Calculated properties

At the r2SCAN molecular dynamics level, the recoil ejection of AlCl from the surface of (100) surface of aluminum, initially bare, with 12.6 chlorine atoms added per square nanometer (kick along the outward normal to the group fragment of 1 Al and 1 Cl as a whole with ligands that it shared with its neighbours, which has 4 Al-Al and 1 Cl-Al bonds to the surface and whose Al lies 3.74 Å below the highest atom, 1.27 nm² cell at 0 K, one trajectory after a recoil of 5.922 eV) shows a kinetic energy of the fragment of 1 Al and 1 Cl along the normal (at 113.7 fs) of 1.79 eV, a kinetic energy of the fragment of 1 Al and 1 Cl along the normal (at 135.8 fs) of 1.42 eV, a kinetic energy of the fragment of 1 Al and 1 Cl along the normal (at 161.96 fs) of 0.93 eV, a kinetic energy of the fragment of 1 Al and 1 Cl along the normal (at 200.39 fs) of 0.44 eV and a kinetic energy of the fragment of 1 Al and 1 Cl along the normal (at 247.09 fs) of 0.29 eV.